Simulation summary

unpassivated 4H-SiC(112̄0), etch step Br2(g) → Br (on 1 C and 1 Si) + Br (on 1 Si) (Br2 breaking its Br-Br bond), A = 1.07 nm² per surface cell by r2SCAN+rVV10 => transition-state Bader charge of the reacting Si atom 2.77 e, transition-state Bader charge of the reacting C atom -2.41 e
amorphous indium-gallium oxide (1:5 In:Ga), O atom (bonded to 1 In and 2 Ga; to 1 In and 3 Ga without the defect; 2.69 Å from the defect) at an O vacancy holding one H (charge +1; as H on metal; the missing O was bonded to 3 Ga; nearest metals Ga at 2.0 Å, Ga at 2.1 Å, Ga at 2.2 Å, In at 3.5 Å and In at 3.7 Å) by r²SCAN (remark: such values missed their lab check; a learned potential made the glass) => ¹⁷O quadrupole coupling C_Q (eQV_zz/h) 5.70 MHz, quadrupolar asymmetry parameter η_Q 0.42
clean p(2×2)-reconstructed Si(100) surface with asymmetric dimers, band of the Si-N stretch of N bonded to two C and Si (mixed with the symmetric N-C stretch of CH3 bonded to N; one mode per cell) at the reacting site after the step HfCp(NMe2)3 → Hf(C5H5)(NMe2)2* + NMe2*, A_cell = 1.2 nm² by rev-vdW-DF2 (remark: not checked against measurements; the product may have lower forms) => infrared intensity per cell for polarization perpendicular to the surface 4.3 km/mol
atomic I coadsorbed with a pre-existing O adlayer (11.7 atoms nm⁻²) on Si-terminated NbSi₂(101̄2), lateral cell area: 1.53 nm² by r2SCAN+rVV10//rev-vdW-DF2 (remark: the same calculation in rev-vdW-DF2 missed its lab check on clean surfaces; the surface itself rearranges; the layer rearranges into a higher form than its reference, and a lower one may exist; the layer has a lower arrangement that the search missed; may include a further rebuilding of the surface) => surface binding energy of the adsorbate, E_b (negative if bound) -2.07 eV, adsorption energy relative to that on the clean surface (positive = destabilized) 0.82 eV
Zn diffusion within the Σ5 symmetric tilt grain boundary with (210) boundary plane and [001] tilt axis in fcc Rh by r²SCAN (remark: this method missed its lab check) => relative energy of substitutional Zn, referenced to the most stable Zn state there 0.00 eV, relative stability of the Zn_Rh–V_Rh pair (energy above the most stable Zn state there) 1.10 eV, energy penalty for Zn as an interstitial or interstitialcy relative to its most stable state there 0.55 eV
amorphous InGaZnO4 (cooled at 270 K/ps), In atom (neighbours O at 2.04, 2.06, 2.10, 2.11 and 2.31 Å; nearest metal Zn at 2.94 Å; 7.41 Å from the defect) at an O vacancy holding one H (charge 0; as H on metal; the missing O was bonded to 2 In and 2 Zn; nearest metals Zn at 1.7 Å, Zn at 1.8 Å, Ga at 2.7 Å, In at 2.7 Å and Ga at 3.3 Å) by LAK on r2SCAN geometries (remark: a learned potential made the glass; it may ionize in a larger cell; this form is never the stable one in HSE06) => l = 0 component of the spin population in the atom's PAW augmentation sphere 0.002 electrons, p-orbital spin population in the atom's PAW sphere 0.001 electrons, d-projected spin population within the atomic PAW sphere 0.000 electrons
α-cristobalite SiO₂(101) surface with a single-silanol density of 4.9 nm⁻², reaction O-SiH2(NEt2)* + OH → O-SiH(NEt2)(OH)* + H (ligand's substitution by a radical; following O-H* + SiH2(NEt2)2 → O-SiH2(NEt2)* + HNEt2; the grafted Si is bonded to one O of the surface), lateral cell area of 1.63 nm² by r2SCAN+rVV10 (remark: not checked against measurements; includes a rearrangement after desorption) => energy cost of desorbing the gaseous product from the surface -0.14 eV
an extra La atom in amorphous SiO2 of ordinary density, built by bond switching, charge +2, Fermi level at mid-gap, mean over cells' lowest sites by r2SCAN+rVV10 on r2SCAN geometries (remark: not checked against measurements; the glass is a bond-switching model) => solution energy relative to bulk La -1.05 eV, incorporation energy relative to an isolated La atom -5.27 eV
CNH adsorbed on silicon-terminated IrSi(011) (lattice axes b < a < c) with a precoverage of 15.3 Si per nm², lateral cell area: 1.57 nm² by r2SCAN+rVV10//rev-vdW-DF2 (remark: the same calculation in rev-vdW-DF2 missed its lab check on clean surfaces; the surface itself rearranges; an adsorbed state may be short-lived; the layer is metastable) => E_f [CH₄(g)/NH₃(g)/H₂(g) reference] 1.88 eV, adsorption energy relative to that on the clean surface (positive = destabilized) 0.00 eV
O vacancy defect near the interface of an amorphous SiO₂ film with a β-Ga₂O₃(2̄01) substrate, 0.4 Å into the amorphous SiO2 from interface 1, total charge +2, reaction: H in the O vacancy + H on a nearby anion → the vacancy + H2 by HSE (remark: one path at one site in one model; an end point may not be fully relaxed; more than one step, with one saddle converged; the products have a lower arrangement; not checked against measurements) => activation energy of the reverse reaction 1.07 eV
monoclinic O₂Zr, Ta_Zr-Ca_Zr associate, charge 0, spin 1/2, about C1 symmetry, nucleus: Zr with 7 O at 2.04 to 2.27 Å, 2.13 Å from the atom with the most spin by HSE (remark: this charge is never the stable one; the isotropic part is numerically unsure by about 3 MHz; the isotropic part lacks core polarization) => A(⁹¹Zr) principal value (smallest in magnitude) 11.0 MHz, A(⁹¹Zr) principal value (middle in magnitude) 11.6 MHz, largest-magnitude principal value of the ⁹¹Zr hyperfine tensor 13.1 MHz
periodic (111) heterostructure of alternating SrTiO₃ and BaZrO₃ perovskite layers, space group P1, fully relaxed cell, 2/2 cation-plane repeat by GGA-PBEsol (remark: not checked against measurements) => lowest optical phonon frequency at q = 0 (40-atom cell, no non-analytic correction) 32 cm⁻¹, frequency of the highest zone-center optical mode (40 atoms per cell, no LO/TO splitting) 814 cm⁻¹